Computed values

Within r²SCAN+rVV10, a free-standing (101) slab of polar orthorhombic (Pca21) Hf$_{0.5}$Zr$_{0.5}$O$_2$ with 16 cation layers (polar axis along c, alternating Hf and Zr planes, clean surfaces) (remark: this method missed its lab check; it may have no barrier to the lower form; only metastable) is found to have a bulk-referenced out-of-plane strain between cation planes 13 and 14 (labeled from the face with positive bound polarization charge) of 1.1 %, a bulk-referenced out-of-plane strain between cation planes 14 and 15 (labeled from the face with positive bound polarization charge) of 12.8 % and a bulk-referenced out-of-plane strain between cation planes 15 and 16 (labeled from the face with positive bound polarization charge) of -18.0 %.